First-principles data

otherwise H-covered Si(001)-2×1, band of the bend of SiH bonded to Ge and two Si (2 modes per cell) at the reacting site after the step Si2H6(g) → Si2H5* + H* (at the two atoms of one dimer (bare Si and bare Ge)), 2.4 nm² cell
functional: rev-vdW-DF2
remark: not checked against measurements; the product may have lower forms
infrared intensity I⊥ (per cell, field perpendicular to the surface plane): 0.7 km/mol

α-cristobalite SiO2(101) with 4.9 single silanols per nm², band of the Si-O stretch of OH bonded to Si (mixed with the motion of the slab's own bonds; the higher in wavenumber of 2 such; 2 modes per cell) at the reacting site after the step O-SiMe3* + AlMe3 → O-AlMe2* + SiMe4 (earlier: SiMe3(NMe2) binds at O-H and loses NMe2 as HNMe2), 1.6 nm² cell
functional: rev-vdW-DF2
remark: not checked against measurements; the product may have lower forms
infrared intensity I⊥ (per cell, field perpendicular to the surface plane): 8.8 km/mol

amorphous InGaZnO4 with a surface OH density of 6.9 nm⁻², band of the Ga-O stretch of O bonded to Ga and Si (mixed with the Si-O stretch of O bonded to Ga and Si; symmetric Si-C stretch of CH3 bonded to Si; one mode per cell) at the reacting site after the step O-H* + SiMe3(NMe2) → O-SiMe3* + HNMe2, supercell cross-section 1.2 nm²
functional: r²SCAN+rVV10
remark: not checked against measurements; one small patch, and a learned potential made the glass; the product may have lower forms
infrared intensity I⊥ (per cell, field perpendicular to the surface plane): 9.6 km/mol

amorphous Si3N4 with surface NH2 (4.3 nm⁻²) and NH (4.3 nm⁻²), band of the symmetric N-H stretch of hydrogen-bonded NH2 bonded to Si (one mode per cell) at the reacting site after the step N-H* + Hf(NMe2)4 → N-Hf(NMe2)3* + HNMe2, supercell cross-section 1.2 nm²
functional: DFT-PBEsol
remark: not checked against measurements; one small patch, and a learned potential made the glass; the product may have lower forms; rough, from few k-points
IR band intensity per simulation cell (sum over both field directions parallel to the surface): 130 km/mol

hydroxylated monoclinic HfO2(-111), with 2.3 terminal OH and 2.3 bridging OH per nm², band of the Hf-F stretch of F bonded to Hf and Mo (the higher in wavenumber of 2 such; 2 modes per cell) at the reacting site before the step O-MoF5* + H2O → O-MoF4(OH)* + HF (earlier: MoF6 binds at O-H and loses F as HF), 1.3 nm² cell
functional: DFT-PBEsol
remark: not checked against measurements; other bonds also changed, which the equation doesn't show; less sure, as it couples to atoms that were held; rough, from few k-points
IR band intensity per simulation cell (sum over both field directions parallel to the surface): 160 km/mol

(2×2)-O/Ru(0001), 0.25 ML in hcp hollow sites, band of the Mo-O stretch of O bonded to Mo and Ru (one mode per cell) at the reacting site after the step MoO2Cl2 → MoO2Cl* + Cl*, supercell cross-section 1.0 nm²
functional: DFT-PBEsol
remark: not checked against measurements; the product may have lower forms
infrared intensity I⊥ (per cell, field perpendicular to the surface plane): 0.8 km/mol

Ge(001)-(2×1) slab with the remaining surface sites passivated by hydrogen, band of the antisymmetric Ge-H stretch of GeH3 bonded to Ge (4 modes per cell) at the reacting site after the step Ge2H6(g) → GeH3* + GeH3* (at the two atoms of one dimer (bare Ge and bare Ge)), supercell cross-section 2.6 nm²
functional: rev-vdW-DF2
remark: not checked against measurements; the product may have lower forms
infrared intensity I⊥ (per cell, field perpendicular to the surface plane): 16 km/mol

(0001)-oriented hexagonal La2O3 with a hydroxylated surface (OH coverage: 10.0 nm⁻²), band of the bend of OH bonded to Hf and La (mixed with the bend of OH bonded to three La; one mode per cell) at the reacting site after the step O-H* + O-HfCl3* → (O)2HfCl2* + HCl (earlier: HfCl4 binds at O-H and loses Cl as HCl), supercell cross-section 1.2 nm²
functional: DFT-PBEsol
remark: not checked against measurements; one of several forms of this termination; the product may have lower forms
infrared intensity I⊥ (per cell, field perpendicular to the surface plane): 16 km/mol

hydroxylated α-Al2O3(0001) (15.3 bridging OH/nm²), band of the bend of OH bonded to two Al (one mode per cell) at the reacting site before the step O-MoCl4* + H2O → O-MoCl3(OH)* + HCl (earlier: MoCl5 binds at O-H and loses Cl as HCl), supercell cross-section 1.4 nm²
functional: rev-vdW-DF2
remark: not checked against measurements
infrared intensity I⊥ (per cell, field perpendicular to the surface plane): 7.1 km/mol